* tetragonal γ-AlLiO2, neutral Al vacancy, relative to the pure elements, supercell of 32 atoms: DFT-r2SCAN defect formation energy 13.51 eV
* wurtzite CdSe in P63mc, no. 186, neutral interstitial F atom, supercell of 36 atoms, under cadmium-rich conditions: SevenNet-0+D3(BJ) (machine-learned potential) defect formation energy -2.13 eV